First-principles data

At the MACE-MPA-0 (machine-learned potential) level, MgYPd5AsP [P4mm] shows a transverse sound velocity vt of the polycrystalline aggregate of 1.989 km/s and a ΘD (elastic) of 261.6 K.